Calculated properties

monoclinic HfO$_2$, Si replacing Hf complexed with Nb replacing Hf, charge -1, spin 1, about C1 symmetry, nucleus: Nb with 7 O at 2.10 to 2.31 Å, part of the defect and with the most spin
functional: HSE06 hybrid DFT
remark: transition-metal guests' couplings missed their lab check; the orbital term is left out, and may be large
axial ⁹³Nb hyperfine coupling b (A∥ = a + 2b): -22.5 MHz

a-In–Ga–Zn–O with cation ratio In:Ga:Zn = 5:1:6, O atom (bonded to 2 In and 2 Zn at 2.04 to 2.24 Å), quenched sample no. 5, free of defects
functional: r2SCAN meta-GGA
remark: such values missed their lab check; a learned potential made the glass
quadrupole coupling C_Q of ¹⁷O: -2.35 MHz
field-gradient asymmetry η: 0.27

SiCl$_2$CH$_3$_ad → CH$_3$_ad + SiCl$_2$_ad on NiSi(010) (Ni/Si-term., b < a < c)
functional: rev-vdW-DF2
C-Si distance in the transition state (breaking bond): 2.09 Å
magnitude of the transition state's imaginary frequency (rigid slab): 156 cm-1
net Bader charge on the adsorbate in the transition state: -0.25 e
zero-point correction to the forward barrier: -0.05 eV

Bi3SbTe6 [R-3m], interstitial Ta, an ordered alloy, in the growth that favours it most, with chemical potentials relative to the elements of -0.84 eV for Ta
functional: r2SCAN+rVV10 with HSE06 band edges
remark: a lower state may be missing; not checked against measurements
formation energy with Fermi level at valence band top (charge +4): 1.24 eV
formation energy with Fermi level at valence band top (charge +3): 1.42 eV
formation energy with Fermi level at valence band top (charge +2): 1.83 eV
formation energy with Fermi level at valence band top (charge +1): 2.24 eV
formation energy with Fermi level in mid gap: 2.47 eV

N$_2$H$_4$(ads) → NH$_2$NH(ads) + H(ads) on Mo(321) at a N(CH$_3$)$_2$ precoverage of 3.6 nm⁻², 1.11 nm² surface supercell
functional: optB88-vdW//rev-vdW-DF2
remark: the same calculation in rev-vdW-DF2 missed its lab check on clean surfaces' barriers
activation barrier from the adsorbed reactant: 0.54 eV
reverse activation barrier from the separately adsorbed products: 1.97 eV
energy of the transition state less that on the clean surface, both relative to the gas: 0.56 eV

Cl adsorbed on clean In$_{0.5}$Ga$_{0.5}$As(110), coverage 5.5 nm⁻², removal of one surface atom as InCl3(g), surface unit cell of 1.46 nm²
functional: HSE06//r2SCAN+rVV10
remark: not checked against measurements; a rebuilt layer, which a real surface needn't reach; an upper bound; the alloy is an ordered stand-in
removal energy (at the easiest site found, with any ligands taken from the surface): 2.63 eV

an In vacancy near the interface of Al2O3 on cation-terminated In0.5Ga0.5As(001), 6.4 Å into the In0.5Ga0.5As from interface 2, the lower cation-terminated (001) face of In0.5Ga0.5As against Al2O3, at a site bonded to 4 As
functional: TASK
remark: one site in one model; the same calculation in HSE06 missed its lab check
effective correlation energy U (charge -2): 0.43 eV

InGaZnO$_4$ (amorphous, initially bare) after HF adsorption to a surface coverage of 3.4 per square nanometer, surface unit cell of 1.16 nm²
functional: HSE06//r2SCAN+rVV10
remark: a rebuilt layer, which a real surface needn't reach; one patch of a glass that a learned potential made
highest occupied level of the slab's upper half (relative to vacuum): -8.37 eV
lowest unoccupied level of the slab's upper half (relative to vacuum): -4.87 eV

aqueous cleavage of the Si-H bond in SiH$_2$(SiH$_3$)-H (Si cluster model) by HF with H$_3$O⁺, reactants plus 3 explicit H2O, preformed etchant complex conc. 1 M, direct non-adduct route
functional: ωB97M-V/C-PCM//B3LYP-D4
remark: this method missed its lab check
Gibbs energy barrier at 25 °C (largest rise from the reactants or any minimum reached first): 110.1 kJ/mol
log10 of the Eyring rate per bond in s⁻¹ (25 °C, 1 mol/L of preassociated etchant): -6.5

TaC [Fm$\bar{3}$m, #225], Hf impurity, element-rich limits at μ$_i$ = μ$_i$(pure element) or where a vacancy formation energy reaches zero, other compounds neglected
functional: optB86b-vdW on r2SCAN geometries
remark: the same calculation in r2SCAN missed its lab check
equilibrium activation energy of diffusion by Ta vacancies, from its most stable site (Ta-rich): 8.65 eV
equilibrium activation energy of diffusion by Ta vacancies, from its most stable site (C-rich): 8.05 eV

cubic SrTiO$_3$ (Pm-3m) doped with Nb on 12.5% of the Ti sites (2.1×10²¹ cm⁻³), periodically repeated neutral dopants, lattice constants fixed at the undoped r2SCAN values, no SOC
functional: LAK on r2SCAN geometries
remark: not checked against measurements; forms that distort the whole host were lower
Fermi level above the conduction band edge (undoped host with as many electrons in jellium): 0.221 eV

clean α-Al$_2$O$_3$(0001), surface O atom (bonded to 2 Al, and to Si of the adsorbate; 0.3 Å above the adsorbate-free surface's top heavy atom) beside intact adsorbed SiH3Cl, surface coverage 0.73 nm⁻²
functional: r2SCAN+rVV10
remark: partly dissociated, with a bond stretched by over 18%; at best metastable, as a reacted form is lower; a bond of the surface opens
shortest bond length O-Al: 1.84 Å
longest bond length O-Al: 1.98 Å
bond length O-Si (to the adsorbate): 1.69 Å

NbN [P$\bar{6}$m2, #187], interstitial Li atom
functional: PBEsol on r2SCAN geometries
remark: not checked against measurements
solution energy (against bulk Li): 2.66 eV

reaction CoCp(CO)2* → Co(cyclo[CCHCHCHCH])(CO)2* + H* on Si-terminated CoSi2(111) precovered with 2.0 (Cp) per nm², 1.49 nm² surface supercell
functional: harmonic transition-state theory on rev-vdW-DF2
remark: this method missed its lab check on clean surfaces' barriers; the layer rearranges into a higher form than its reference, and a lower one may exist; the search may have missed a lower arrangement of the layer; may be too fast, as any rise to the separated fragments isn't counted
log10 of the forward rate constant in s⁻¹ (200 °C): 3.1
log10 of the forward rate constant in s⁻¹ (300 °C): 4.8
log10 of the forward rate constant in s⁻¹ (400 °C): 6.0
log10 of the reaction probability per collision from the gas (300 °C, if the layer doesn't block it): -3.6

amorphous In-Zn-O with In:Zn = 1:2, Zn atom (bonded to 4 O at 1.92 to 2.05 Å), quenched sample no. 6, free of defects
functional: r2SCAN meta-GGA
remark: such values missed their lab check; a learned potential made the glass; the sign means little, as η is near 1
quadrupole coupling C_Q of ⁶⁷Zn: 15.9 MHz
field-gradient asymmetry η: 0.99

interstitial H near the interface of Si3N4 on the polar faces of GaN, 2.3 Å into the GaN from interface 1, the Ga face, (0001), of GaN against Si3N4, bonded to 1 N at charge +1, bonded to 2 Ga at charge -1
functional: HSE06 hybrid DFT
remark: one site in one model; one charge is only metastable; this method missed its lab check; includes rebonding
mass-weighted displacement ΔQ between the charge states (+1/0): 8.1 amu^½ Å

V_O + H near the Si$_4$O$_5$N$_2$/Si(001) interface, at a depth of 0.6 Å in the Si from interface 2
functional: HISS
remark: one site in one model; a nearby site is lower; a lower state of another sort isn't counted; the same calculation in HSE06 missed its lab check
transition level above valence band of Si (+1/0): 0.72 eV

wurtzite AlN with Ga on 12.5% of the cation sites and Y on 12.5% of the cation sites, stress-free, one quasi-random Al36Ga6Y6N48 cell
functional: HSE06 on r2SCAN+rVV10 geometries
remark: this method missed its lab check
calculated band gap (counting any defect levels): 4.5 eV

amorphous Ga-Zn-O with Ga:Zn = 1:1, O atom (neighbours Ga at 1.88 Å (which has 4 O), Zn at 2.01 Å (4 O), Zn at 2.04 Å (4 O), Zn at 2.07 Å (4 O); 3.14 Å from the defect) at an O vacancy (charge +2; the missing O was bonded to 2 Ga and 1 Zn; nearest metals Ga at 3.0 Å, Zn at 3.0 Å, Ga at 3.0 Å, Ga at 3.0 Å and Ga at 3.7 Å)
functional: LAK with a full core hole on r2SCAN geometries
remark: such values missed their lab check; a learned potential made the glass; includes a lasting rearrangement of the glass
shift of the onset of the O K-edge absorption (relative to the same atom without the defect): 0.88 eV
shift of the centroid of the O K-edge absorption (relative to the same atom without the defect): 0.05 eV

gaseous CoF, name: cobalt monofluoride
functional: G0W0@ωB97X-D3(BJ)//ωB97X-D3(BJ)
remark: not checked against measurements; a ground state's spin is unsure; spin-contaminated
binding energy of occupied level 7 (counted from the highest, with levels of like energy grouped): 13.5 eV
binding energy of occupied level 8 (counted from the highest, with levels of like energy grouped): 13.6 eV
binding energy of occupied level 9 (counted from the highest, with levels of like energy grouped): 14.3 eV
binding energy of occupied level 10 (counted from the highest, with levels of like energy grouped): 33.8 eV

wurtzite Zn0.67Mg0.33O with Ca on 8.33% of the cation sites, stress-free, one quasi-random Zn28Mg16Ca4O48 cell, uniform polarization reversal through the layered hexagonal structure
functional: HSE06 on r2SCAN+rVV10 geometries
calculated band gap (at the transition state): 3.5 eV

bare Si(111), with adatoms and rest atoms (2×2), one impact of a neutral 25 eV Ar atom, normal incidence, impact parameter 1.28 Å to Si (1.3 Å below the top) and 1.35 Å to another Si (1.8 Å below the top), slab at 0 K, at the instant of peak force on the projectile
functional: r2SCAN molecular dynamics
remark: one trajectory, not a mean
force on the projectile: 18.2 eV/Å
distance from the projectile to the nearest Si atom: 1.75 Å
depth of the projectile (below the host's highest atom, negative above it): 0.44 Å
kinetic energy of the projectile: 13.40 eV

Ni$_2$Al$_3$ [P$\bar{3}$m1, #164], interstitial N atom, minimum-energy position, for NH$_3$ decomposing to dissolved N and free H$_2$
functional: RPBE on rescaled r2SCAN geometries
remark: not checked against measurements; the lowest interstitial has a host atom off its site, which may take a high barrier to reach; in the undisturbed crystal it would dissolve less, bind to vacancies more strongly and perhaps move faster
solution energy (without zero-point energy): 1.85 eV
solution energy (with zero-point energy from r2SCAN): 1.44 eV

α-quartz GeO$_2$, interstitial S (S$_\text{i}$) diffusion, path: the lowest for long-range travel along one line, charge 0
functional: DFT (PBEsol)
remark: a rival form or path lies close; not checked against measurements
lowest principal value of the saddle's elastic dipole less the ground state's orientation average (positive if it expands the crystal): -3.7 eV
middle principal value of the saddle's elastic dipole less the ground state's orientation average (positive if it expands the crystal): -1.7 eV
highest principal value of the saddle's elastic dipole less the ground state's orientation average (positive if it expands the crystal): 5.5 eV